Simulation summary

SrSi2-type barium silicide, manganese dopant on a silicon site, 1 in 16 | r2SCAN (remark: doubtful) | energy of substitution 0.64 eV
(0001) CrBa3N3 surface in P63/m, 13.5 Å film | r2SCAN | vacuum work function 2.16 eV
In2Pd5Sc in I4/mmm, neutral scandium on the indium site, 32-atom cell | PBEsol | D(E) averaged from about 0.4 eV below to about 0.4 eV above EF 0.324 states/eV per atom
(11-20) InScN2 surface in P3m1, 3.6 Å film | MACE-MPA-0 (machine-learned potential) | surface energy 1.22 J m⁻²
RuMgAs in P-62m, neutral missing ruthenium atom, 54-atom cell, from the pure elements | HSE06 (remark: doubtful: it includes the strain energy of another functional's geometry) | formation enthalpy 1.49 eV
Sn4Zn4CaBa3 in C2/m | PBEsol | heat of formation -0.53 eV/atom
YNi2Al3 in P6/mmm | r2SCAN-L | D(E) averaged from about 0.4 eV below to about 0.4 eV above EF 0.460 states/eV per atom
(10-10) HgMnRb2Cl6 surface in R-3, 8.4 Å film | PBEsol (remark: not the ground state) | conduction band minimum below the vacuum level 3.86 eV
(11-20) GaB2P2Sb surface in P3m1, 9.0 Å film | HSE06 | VBM depth below vacuum 5.18 eV
(100) In2ZnLaMg surface in I-4m2, 6.7 Å film | HISS | D(E) averaged from about 0.2 eV below to about 0.2 eV above EF 0.483 states/eV per atom
(101) In4Ba9 surface in I4/m, 10.8 Å film | r2SCAN | D(E) averaged from about 0.2 eV below to about 0.2 eV above EF 0.884 states/eV per atom
InPd7Sb2As2 in C2/m, gallium dopant on an arsenic site, 1 in 8 | HSE06 | D(E) averaged from about 0.4 eV below to about 0.4 eV above EF 0.289 states/eV per atom